Calculations on a (100)-oriented tetragonal V5GaAl2 surface in I4/mmm (9.1 Å film) with HISS yield an electronic density of states near the Fermi level (within about 0.2 eV) of 0.469 states/eV per atom.

With LDA, we obtain for a (100)-oriented orthorhombic MgYAl4 surface in Immm (6.7 Å film) a workfunction of 4.26 eV.

With HSE06, we obtain for monoclinic Ba2H2BrCl3 in Pm (remark: doubtful: it includes the strain energy of another functional's geometry) an enthalpy of mixing ΔH_mix from the P2/m end members BaHBr2 and BaHCl2 of 7.464 meV/atom.

With rev-vdW-DF2, we obtain for HfTiSnSe5S in Cm an enthalpy of formation of -0.96 eV/atom.

Calculations on an As substitutional on Si (site 1 of 2) in orthorhombic Ti2Si3 in Fmmm (1 in 18) with r²SCAN yield a ΔE_sub of -0.01 eV.

Calculations on orthorhombic Ta5NbMo6 in Immm with r2SCAN+SOC (remark: doubtful: it includes the strain energy of another functional's geometry) yield an enthalpy of formation of -0.19 eV/atom.

With PBEsol, we obtain for a (110)-oriented Heusler TiPd2Sn surface (6.8 Å film) a workfunction of 4.48 eV.

Calculations on orthorhombic AgCu2AlIn3 in Amm2 with PET-OMat-S (machine-learned potential) yield a V/N of 19.3 Å³ per atom.

With r2SCAN+D3(BJ)-ATM, we obtain for orthorhombic LiSrHTa2O7 in Ama2 a calculated largest gap near E_F of 2.944 eV and a calculated ε(lowest unoccupied) − ε(highest occupied) of 2.944 eV.

Calculations on a (110)-oriented orthorhombic Nb2W2Mo surface in Fmm2 (5.2 Å film) with HISS yield an electronic density of states near the Fermi level (within about 0.2 eV) of 0.695 states/eV per atom.

Calculations on a Te substitutional on Se (site 4 of 5) in trigonal Mo3VS3Se5 in P3m1 (1 in 15) with LDA yield an electronic density of states near the Fermi level (within about 0.4 eV) of 0.277 states/eV per atom, a spin polarization ratio near the Fermi energy of -3.00 %, a total spin magnetic moment of the cell of 0.869 μ_B and a maximum site-projected spin moment of 0.303 μ_B.

Calculations on a Ge substitutional on Mg (6-fold site) in trigonal Mg3Nb6O11 in P-3m1 (1 in 6) with vdW-DF2 yield a ΔE_sub of 4.87 eV.

Calculations on a (101)-oriented tetragonal AuAg2S2 surface in I4/mmm (3.6 Å film) with HSE06 yield an electronic density of states near the Fermi level (within about 0.2 eV) of 0.203 states/eV per atom.

Calculations on a Sc substitutional on Ti in rhombohedral TiVMo2O6 in R3 (1 in 4) with r²SCAN (remark: doubtful: the cells may differ in a second way, such as a distortion that only some of them made, so their differences needn't come from the stated change) yield an electronic density of states near the Fermi level (within about 0.4 eV) of 0.158 states/eV per atom and a spin polarization ratio near the Fermi energy of -12.06 %.

Calculations on a Nb substitutional on vanadium in cubic VIr3 in Pm-3m (1 in 8) with r2SCAN+SOC yield an electronic density of states near the Fermi level (within about 0.4 eV) of 0.573 states/eV per atom.

With r²SCAN, we obtain for SnSiGe2 in Pmc21 an a-axis lattice constant of 4.123 Å, a b-axis lattice constant of 8.273 Å and a unit-cell parameter c of 11.63 Å.

With LDA, we obtain for TlHfS2F in P21/m a calculated VBM–CBM gap of 1.28 eV.

With r²SCAN, we obtain for In substituting for Mn (site 2 of 2) in MnSb2Te4 in P-1 (1 in 4) (remark: not the ground state; doubtful: the moment doesn't fit the electron count, so bands are partly filled on this k-mesh) a total spin magnetic moment of the cell of 14.67 μ_B and a maximum site-projected spin moment of 4.275 μ_B.

With r²SCAN, we obtain for the (10-10) surface of La3CoAl3Si2 in P-62m (18.4 Å film) an electronic density of states near the Fermi level (within about 0.2 eV) of 0.476 states/eV per atom.

With HSE06, we obtain for a Ga substitutional on Si (5-fold site) in tetragonal YIrSi3 in I4mm (1 in 15) an electronic density of states near the Fermi level (within about 0.4 eV) of 0.215 states/eV per atom.

Calculations on a (110)-oriented tetragonal MgC2 surface in P4_2/mnm (11.1 Å film) with r²SCAN yield a surface energy of 0.79 J/m².

With PBEsol, we obtain for orthorhombic MnBiSe2Br in Pnma (remark: not the ground state) a net magnetization of 1.00 μB per atom.

With r²SCAN, we obtain for a (001)-oriented monoclinic Fe2Co3Pt4 surface in C2/m (15.0 Å film) a calculated VBM–CBM gap of 0.00 eV.

With r2SCAN+rVV10, we obtain for tetragonal BaNiRuGe2 in I-4m2 an electronic density of states near the Fermi level (within about 0.4 eV) of 0.346 states/eV per atom.

Calculations on an Al substitutional on Ni (next to 6 Cu and 6 Ni) in trigonal CoNiCu2 in P3m1 (25% Al) with r²SCAN yield an electronic density of states near the Fermi level (within about 0.4 eV) of 0.573 states/eV per atom, a spin polarization ratio near the Fermi energy of -29.12 %, a total spin magnetic moment of the cell of 7.939 μ_B and a maximum site-projected spin moment of 1.864 μ_B.

With HSEsol, we obtain for a (100)-oriented tetragonal CaAuAl surface in P4/nmm (19.3 Å film) a workfunction of 3.63 eV.

Calculations on CaAu10Cu2 in P-1 with LDA yield an electronic density of states near the Fermi level (within about 0.4 eV) of 0.276 states/eV per atom.

With rVV10, we obtain for a two-dimensional structure of monoclinic TaMoReSe6 in Cm (3 layers) a cleavage energy of 0.49 J/m².

Calculations on the (100) surface of K2TlPO4 in Imm2 (14.2 Å film) with PBEsol yield a calculated VBM–CBM gap of 2.55 eV.

Calculations on rhombohedral Hg3Zn2Te5 in R3m with HSE06 yield a calculated lowest direct bandgap of 0.535 eV.

Calculations on a neutral Sb-on-Te antisite defect in rhombohedral Sb3Te2 in R-3m (65-atom cell, Te-rich) with r²SCAN yield a defect formation energy of 0.74 eV.

Calculations on a Nb substitutional on Sc in tetragonal Sc2RuPd in P4/mmm (1 in 16) with PBEsol yield a ΔE_sub of 1.13 eV.